First-principles data

1. Ni3Ag in C2/m: PBEsol+DMFT largest paramagnetic-state d-shell local moment at long times 0.390 μB, maximum equal-time d-shell moment 1.037 μB, quasiparticle mass enhancement 2.702
2. Li₂GeMoN₄ in No. 82: PBEsol+DMFT largest paramagnetic-state d-shell local moment at long times 0.000 μB, maximum equal-time d-shell moment 1.656 μB
3. A15 Mo₃Al in No. 223: PBEsol+DMFT largest paramagnetic-state d-shell local moment at long times 0.066 μB, maximum equal-time d-shell moment 1.755 μB, quasiparticle mass enhancement 1.103
4. TiVSn₂O₈ in No. 71: PBEsol+DMFT largest paramagnetic-state d-shell local moment at long times 0.998 μB, maximum equal-time d-shell moment 1.531 μB
5. rutile vanadium dioxide: PBEsol+DMFT largest paramagnetic-state d-shell local moment at long times 0.652 μB, maximum equal-time d-shell moment 1.574 μB, quasiparticle mass enhancement 2.024
6. CoInSi in No. 11, +3% biaxial strain in the (010) plane: PBEsol+DMFT largest paramagnetic-state d-shell local moment at long times 0.103 μB, maximum equal-time d-shell moment 1.338 μB, quasiparticle mass enhancement 1.240
7. Zr₃NbGa₂C₂ in No. 156: PBEsol+DMFT largest paramagnetic-state d-shell local moment at long times 0.092 μB, maximum equal-time d-shell moment 1.695 μB, quasiparticle mass enhancement 1.030
8. Mn2PtNi9 in P-3m1: PBEsol+DMFT largest paramagnetic-state d-shell local moment at long times 3.638 μB, maximum equal-time d-shell moment 3.775 μB
9. MnCN2 in P-6m2: PBEsol+DMFT largest paramagnetic-state d-shell local moment at long times 4.730 μB, maximum equal-time d-shell moment 4.758 μB
10. NbB₄ in No. 12: PBEsol+DMFT largest paramagnetic-state d-shell local moment at long times 0.113 μB, maximum equal-time d-shell moment 1.685 μB, quasiparticle mass enhancement 1.071
11. TiCo₄Al₃ in No. 139: PBEsol+DMFT largest paramagnetic-state d-shell local moment at long times 0.240 μB, maximum equal-time d-shell moment 1.580 μB, quasiparticle mass enhancement 1.483
12. dicobalt silicide (Co₂Si) in No. 225: PBEsol+DMFT largest paramagnetic-state d-shell local moment at long times 0.252 μB, maximum equal-time d-shell moment 1.378 μB, quasiparticle mass enhancement 1.510
13. NaVCl₃ in No. 194: PBEsol+DMFT (remark: not the ground state) largest paramagnetic-state d-shell local moment at long times 2.944 μB, maximum equal-time d-shell moment 3.024 μB
14. Ti₂GeO in No. 166: PBEsol+DMFT largest paramagnetic-state d-shell local moment at long times 0.254 μB, maximum equal-time d-shell moment 1.610 μB, quasiparticle mass enhancement 1.319
15. Sc₂FeCuCo₄C₂ in No. 139, at 8 GPa: PBEsol+DMFT largest paramagnetic-state d-shell local moment at long times 0.363 μB, maximum equal-time d-shell moment 1.749 μB, quasiparticle mass enhancement 1.407
16. RuTe2 in Pa-3, at 1 GPa: PBEsol+DMFT largest paramagnetic-state d-shell local moment at long times 0.032 μB, maximum equal-time d-shell moment 1.332 μB
17. RhAu₂Zn₃ in No. 123: PBEsol+DMFT largest paramagnetic-state d-shell local moment at long times 0.035 μB, maximum equal-time d-shell moment 1.036 μB, quasiparticle mass enhancement 1.036
18. FeRh2In in P4/mmm, at 3 GPa: PBEsol+DMFT largest paramagnetic-state d-shell local moment at long times 2.995 μB, maximum equal-time d-shell moment 3.122 μB
19. MoZn₄ in No. 229: PBEsol+DMFT largest paramagnetic-state d-shell local moment at long times 1.507 μB, maximum equal-time d-shell moment 2.156 μB
20. Ti₄NbCo₅ in No. 123, at 1.5 GPa: PBEsol+DMFT largest paramagnetic-state d-shell local moment at long times 0.613 μB, maximum equal-time d-shell moment 1.764 μB, quasiparticle mass enhancement 1.744
21. BaCoNiAs₂ in No. 119: PBEsol+DMFT largest paramagnetic-state d-shell local moment at long times 0.459 μB, maximum equal-time d-shell moment 1.496 μB, quasiparticle mass enhancement 1.475
22. RhPt3 in Pm-3m: PBEsol+DMFT largest paramagnetic-state d-shell local moment at long times 0.255 μB, maximum equal-time d-shell moment 1.298 μB, quasiparticle mass enhancement 1.102
23. W₃Ti in No. 123: PBEsol+DMFT largest paramagnetic-state d-shell local moment at long times 0.084 μB, maximum equal-time d-shell moment 1.588 μB, quasiparticle mass enhancement 1.042
24. Mn₇Pd in No. 229: PBEsol+DMFT largest paramagnetic-state d-shell local moment at long times 3.741 μB, maximum equal-time d-shell moment 3.850 μB